Calculated properties

crystal & symmetry & theory & elastic constant C44 [GPa] & Poisson's ratio (Hill average) & longitudinal speed of sound in a polycrystal [km/s] & transverse speed of sound in a polycrystal [km/s] & elastic Debye temperature [K] \\
\hline
intermetallic VRu₃ & Pm3̄m, no. 221 & PBEsol & 200.4 & 0.287 & 6.780 & 3.707 & 519.9 \\
intermetallic Ag₃Cu₂ & P4/nmm, no. 129 & MACE-MPA-0 (machine-learned potential) & 49.73 & 0.364 & 3.689 & 1.708 & 228.9 \\
PdNi4 & I4/mmm & PET-OMat-S (machine-learned potential) & 116.0 & 0.319 & 5.575 & 2.876 & 421.6 \\
potassium lithium selenide (KLiSe) & P4/nmm, no. 129 & r²SCAN & 13.27 & 0.246 & 4.139 & 2.401 & 273.7 \\